We ran optB88-vdW on NbAlHf4C6 [C2] (remark: doubtful: it includes the strain energy of another functional's geometry) and found that its mixing enthalpy with respect to C2/m Hf5NbC6 and C2/m Al5NbC6 is 52.94 meV/atom.